1. titanium gallium silicide (TiGaSi) in Cmcm, uniaxial strain ∥ [010]: +1.6%: MN15-L density of states N(E) averaged over approximately EF ± 0.2 eV 0.472 states/eV per atom
2. Ac4N2SeO2 in C2/m: TM average volume per atom 24.2 Å³/atom
3. lanthanum aluminum oxide (La₃AlO) in P4/mmm: DFT (r2SCAN) density of states N(E) averaged over approximately EF ± 0.2 eV 0.880 states/eV per atom, direction-averaged Drude plasma frequency 4.071 eV, intraband plasma energy for polarisation parallel to the basal plane 4.365 eV, unscreened plasma frequency along c 3.407 eV, direction-averaged ρλ 14.23 10⁻¹⁶ Ω m², resistivity–mean free path product in the basal plane 12.50 10⁻¹⁶ Ω m²
4. La1 P1 Se1 Sr1 in R3m, -0.8% biaxial strain parallel to (0001): PET-MAD-S 1.6 (machine-learned potential) energy difference ΔE with respect to the unstrained lattice 1.120 meV per atom, average in-plane normal stress (+ tensile, − compressive) -0.777 GPa
5. Sc₃In intermetallic in P6₃/mmc, same cell size and shape as Ti₃In: DFT (r2SCAN) density of states N(E) averaged over approximately EF ± 0.2 eV 1.552 states/eV per atom
6. hafnium indium nitride (HfIn₂N₂) in Pm: r2SCAN+D3(BJ) density of states N(E) averaged over approximately EF ± 0.4 eV 0.216 states/eV per atom, highest Gamma-point phonon wavenumber of the calculated cell 659.8 1/cm
7. chromium selenide (CrSe) in P6₃/mmc: PBEsol+DMFT largest local d moment surviving at long times in the paramagnet 3.759 μ_B, largest equal-time local magnetic moment of any d shell 3.930 μ_B
8. hafnium palladium antimonide (Hf₂PdSb₃) in P-4m2: vdW-DF3-opt2 density of states N(E) averaged over approximately EF ± 0.2 eV 0.535 states/eV per atom
9. TaFeIr₂ intermetallic in I-4m2: MACE-MPA-0 (machine-learned potential) (remark: not the ground state; without LO-TO splitting) top zone-centre optical mode 184 1/cm
10. VPd₂ intermetallic in Immm: hybrid DFT (HSE06) formation energy from the elements -0.33 eV per atom
11. Cu1 Ge1 Sb1 Te1 in R3m, +1.2% shear deformation between [0001] and [11-20]: DFT-LDA density of states N(E) averaged over approximately EF ± 0.2 eV 0.213 states/eV per atom, average vF 5.024 10⁵ m/s
12. barium osmium oxide (BaOsO₃) in Pm-3m, at 8 GPa: BEEF-vdW density of states N(E) averaged over approximately EF ± 0.2 eV 0.850 states/eV per atom